Calculations on Cd₅ZnS₂Te₄ [P3m1] with r2SCAN yield a volume of 30.4 Å³/atom.

With r2SCAN+SOC, we obtain for PbCd₂SeTe₂ [P3m1] (1 GPa) a volume of 35.5 Å³/atom.

Calculations on Li₇Nb₁₂O₂₄ [P1̄] with MACE-MPA-0 (machine-learned potential) yield a volume of 11.6 Å³/atom.

With BEEF-vdW, we obtain for Pd₄In₃ [R3̄] a volume of 18.2 Å³/atom.